{"compound": "WSTe", "space_group": "R3m", "method": "PBE+D3(BJ)", "cell length a [Å]": 3.324, "unit-cell parameter c [Å]": 19.13, "theoretical density [g cm⁻³]": 9.344, "mean NN distance [Å]": 2.523, "average nearest-neighbor distance around W (CN = 6) [Å]": 2.572}
{"compound": "PbZnO2", "space_group": "P4mm", "method": "rev-vdW-DF2", "cell length a [Å]": 4.009, "unit-cell parameter c [Å]": 4.073, "theoretical density [g cm⁻³]": 7.726, "mean NN distance [Å]": 2.118, "average nearest-neighbor distance around Pb (CN = 4) [Å]": 2.374}
{"compound": "GaAlNAs", "space_group": "P3m1", "method": "DFT-PBE", "cell length a [Å]": 3.619, "unit-cell parameter c [Å]": 6.035, "theoretical density [g cm⁻³]": 4.503, "mean NN distance [Å]": 2.077, "mean nearest-neighbor distance dNN(Al) [Å]": 1.888}
{"compound": "rock-salt LiCl", "space_group": "Fm-3m", "method": "DFT-PBE", "cell length a [Å]": 5.150, "theoretical density [g cm⁻³]": 2.061, "mean NN distance [Å]": 2.575, "average nearest-neighbor distance around Cl (CN = 6) [Å]": 2.575, "experimental value": "a = 5.13 Å (rock-salt (B1), 298 K), density = 2.068 g/cm³ (single crystal, 295 K)"}
{"compound": "ZrS2", "system": "sheet, bilayer, parallel stacking, S over Zr", "method": "PBE+D3(BJ)", "cell length a [Å]": 3.644, "mean NN distance [Å]": 2.560, "thickness between the outermost atoms [Å]": 8.813, "centre-to-centre interlayer spacing [Å]": 5.894}
{"compound": "GaBPSb", "space_group": "P3m1", "method": "DFT (LDA)", "cell length a [Å]": 3.717, "unit-cell parameter c [Å]": 6.224, "theoretical density [g cm⁻³]": 5.202, "mean NN distance [Å]": 2.135, "average nearest-neighbor distance around Ga (CN = 4) [Å]": 2.387}
{"compound": "CoCl2", "system": "sheet, bilayer, parallel stacking, Cl over Co", "method": "rev-vdW-DF2", "cell length a [Å]": 3.475, "mean NN distance [Å]": 2.415, "thickness between the outermost atoms [Å]": 8.453, "centre-to-centre interlayer spacing [Å]": 5.762}
{"compound": "Ni2AgCuSn4", "space_group": "P2/m", "method": "DFT-PBEsol", "cell length a [Å]": 5.207, "b lattice parameter [Å]": 4.021, "unit-cell parameter c [Å]": 7.035, "theoretical density [g cm⁻³]": 8.610, "mean NN distance [Å]": 2.575, "lattice angle β of the conventional cell [degrees]": 90.19}